Compound  Space group  Case  Theory  Result
trigonal Cr4 Te8 V1  P3̄m1  tellurium-site selenium (Se_Te) (3-fold site), substituted fraction x = 1/16  DFT (LDA)  density of electronic states g(E) within roughly 0.4 eV on either side of the Fermi level 0.646 states/eV per atom; electron spin polarization in an energy window around EF 68.78 %; total magnetization of the cell 26.25 μB; maximum site-projected spin moment 3.008 μB
monoclinic C3 Ge1 Si3 Sn1  Pm  neutral missing germanium atom (v_Ge), calculated in a cell of 32 atoms  DFT (r2SCAN)  density of electronic states g(E) within roughly 0.4 eV on either side of the Fermi level 0.089 states/eV per atom
orthorhombic Ge6 Ti5 Zr5  Amm2  -  DFT (r2SCAN)  density of electronic states g(E) within roughly 0.4 eV on either side of the Fermi level 0.585 states/eV per atom
A15 Mo₃Si  -  -  vdW-DF-cx  density of electronic states g(E) within roughly 0.4 eV on either side of the Fermi level 0.490 states/eV per atom